{"compound": "tetragonal TiHfCN", "space_group": "No. 123", "system": "+1.6% uniaxial strain along [001]", "method": "PET-OMAD-S (machine-learned potential)", "min. optical phonon freq. at Γ (imag. as negative) [1/cm]": 214.9}
{"compound": "tetragonal Ba2CuTeSe6", "space_group": "No. 87", "method": "LDA", "calculated bandgap energy [eV]": 0.00}
{"compound": "rhombohedral yttrium scandium nitride YSc4N5", "space_group": "No. 166", "system": "-3% biaxial strain in the (0001) plane", "method": "PBEsol", "volume [Å3/atom]": 11.3}
{"compound": "hexagonal intermetallic AlCu", "space_group": "No. 187", "system": "on the lattice of CoCu", "method": "r²SCAN", "DOS within ~0.2 eV of E_F [states/eV per atom]": 0.189, "Fermi-surface average of v_F [10⁵ m/s]": 9.610}
{"compound": "trigonal Ta4CN", "space_group": "No. 157", "method": "PET-MAD-S 1.6 (machine-learned potential)", "Debye characteristic temperature from elastic data [K]": 402.3}
{"compound": "orthorhombic rubidium cobalt selenide Rb2CoSe2", "space_group": "No. 72", "method": "HSE03", "remark": "not the ground state", "magnetization M [Bohr magnetons per atom]": 0.60}
{"compound": "AlB2As3", "space_group": "P-3m1", "system": "at 1.5 GPa", "method": "LDA", "DOS within ~0.4 eV of E_F [states/eV per atom]": 0.333}
{"compound": "tantalum tungsten sulfide TaWS4", "system": "nanosheet", "method": "PBE", "remark": "without LO-TO splitting", "top zone-centre optical mode [1/cm]": 396}
{"compound": "orthorhombic tungsten titanium oxide WTiO4", "space_group": "No. 65", "system": "-1.5% biaxial strain in the (100) plane", "method": "PBE", "volume [Å3/atom]": 10.8}
{"compound": "cubic perovskite strontium lithium hydride", "method": "PBEsol", "B_0 [GPa]": 46}
{"compound": "tetragonal cesium manganese iron oxide Cs5Mn2FeO6", "space_group": "No. 122", "method": "PBE+U", "a [Å]": 8.867, "c lattice constant [Å]": 17.40}
{"compound": "rhombohedral Zn2SnGeO6", "space_group": "No. 146", "method": "PBE0", "calculated bandgap energy [eV]": 3.93}
{"compound": "NaTiSi2O6 pyroxene", "space_group": "No. 15", "method": "PBE", "magnetization M [Bohr magnetons per atom]": 0.10}
{"compound": "Tl-1201 (Ba2CuTlO5)", "system": "+3% biaxial strain in the (001) plane", "method": "PBE", "remark": "doubtful", "DOS within ~0.2 eV of E_F [states/eV per atom]": 0.742}
{"compound": "monoclinic Zn3HgS2Se2", "space_group": "No. 8", "method": "PBE", "calculated lowest direct bandgap [eV]": 0.592}
{"compound": "monoclinic intermetallic Zr4AgCu", "space_group": "No. 12", "system": "+2.25% uniaxial strain along [010], other dimensions held", "method": "r²SCAN", "calculated bandgap energy [eV]": 0.00}